Computed values

Crystal & Symmetry & Theory & 450 nm reflectance [%] & 550 nm reflectance [%] & 633 nm reflectance [%] & 650 nm reflectance [%] \\
\hline
NiRhBi2 & P-3m1 & r2SCAN & 51 & 49 & 59 & 60 \\
LaYSc2 & Fm-3m & r2SCAN & 48 & 43 & 48 & 49 \\
ScPt5Ge & P4/mmm & r2SCAN & 65 & 60 & 60 & 60 \\
Y8PtSe4S3 & R-3m & r2SCAN & 26 & 32 & 40 & 43 \\